DFT results

| Crystal | Space group | System | Functional | Remark | Result |
|---|---|---|---|---|---|
| porous low-k organosilicate glass (SiCOH) with two methyl groups per three Si atoms (simulated as Si₂₇C₁₈O₄₅H₅₄) | - | one Cl2 molecule, lowest-energy interstitial site of one cell, centre 2.5 Å from the nearest pristine host atom, shortest contact with the host Cl···H 2.86 Å | r2SCAN+rVV10 | not checked against measurements; the glass is a bond-switching model; for the intact gas, which may also react with the glass | energy of solution from the gas phase (negative if energetically favourable) -0.49 eV; solution-energy zero-point correction ΔE_ZPE 0.02 eV |
| phosphosilicate glass (P/Si molar ratio 0.125, simulated as Si₃₂P₄O₇₄) | - | one Cl2 molecule, lowest-energy interstitial site of one cell, centre 2.89 Å from the nearest pristine host atom, shortest contact with the host Cl···O 3.06 Å | rev-vdW-DF2 on r2SCAN+rVV10 geometries | not checked against measurements; the glass is a bond-switching model | energy of solution from the gas phase (negative if energetically favourable) -0.32 eV |
| Ta | P42/mnm | interstitial Cu | optB86b-vdW on r2SCAN geometries | not checked against measurements | dissolution energy of Cu, referenced to bulk Cu 2.43 eV |
| additional gallium atom in the amorphous AlN matrix | - | q = +1 e, Fermi level in mid-gap, arithmetic mean over the global-minimum sites of the cells | PBEsol on r2SCAN geometries | not checked against measurements; a learned potential made the glass | dissolution energy relative to bulk Ga 0.86 eV; insertion energy relative to an isolated Ga atom -2.20 eV |
| Al₂O₃ (amorphous) | - | one Kr atom, lowest-energy interstitial site of one cell, centre 2.25 Å from the nearest pristine host atom, shortest contact with the host Kr···O 2.58 Å | PBE0-D3(BJ) on r2SCAN+rVV10 geometries | not checked against measurements; a learned potential made the glass | energy of solution from the gas phase (negative if energetically favourable) 1.60 eV |
| TiTaN2 | I41/amd | Cu on Ti's site, an ordered alloy | r2SCAN | not checked against measurements | solution energy of Cu relative to bulk Cu and bulk Ti 3.69 eV |
| interstitial Mg impurity in a-Si:H with hydrogen concentration of 10 at.% | - | q = +2 e, Fermi level in mid-gap, arithmetic mean over the global-minimum sites of the cells | HSE06 on r2SCAN geometries | not checked against measurements; a learned potential made the glass; the glass settled further in some cells | insertion energy relative to an isolated Mg atom -1.09 eV |
| AlTi | P4/mmm, #123 | interstitial carbon, lowest-energy site, C coordinated by 2 Al and 4 Ti, C from CH₄ with H₂ as by-product | r2SCAN+rVV10 on rescaled r2SCAN geometries | not checked against measurements; run without spin, though r2SCAN would give the crystal moments | E_sol (no ZPE) 0.45 eV; impurity solution energy after r2SCAN zero-point correction -0.10 eV |
| additional silver atom in the amorphous Ta₃₆Si₁₄N₅₀ matrix | - | starting positions at the largest voids, after relaxation, mean over sites | PBEsol on r2SCAN geometries | not checked against measurements; a learned potential made the glass; the glass settled further at some sites | dissolution energy relative to bulk Ag 1.28 eV |
| hydrogenated amorphous silicon-carbon alloy (a-SiC:H) with 42 at.% H (model composition Si₄₀C₄₄H₆₀) | - | one Kr atom, lowest-energy interstitial site of one cell, centre 2.23 Å from the nearest pristine host atom, shortest contact with the host Kr···H 2.48 Å | PBE0-D3(BJ) on r2SCAN+rVV10 geometries | not checked against measurements; the glass is a bond-switching model | energy of solution from the gas phase (negative if energetically favourable) 0.14 eV |
| Ta4N5 | I4/m | Si on Ta's site | RPBE on r2SCAN geometries | not checked against measurements | solution energy of Si relative to bulk Si and bulk Ta 2.63 eV |
| Al₃Ti | I4/mmm, #139 | indium substitutional on titanium | RPBE on r2SCAN geometries | not checked against measurements | solution energy of In relative to bulk In and bulk Ti 3.01 eV |